Calculated properties

Sn3S2Se in #164 by PBEsol => E_form -0.46 eV per atom
antiferrodistortive strontium titanate by PBE => E_form -3.16 eV per atom; vs experimental value: SrTiO3 (Pm-3m): formation enthalpy -1680.7 kJ/mol (298 K)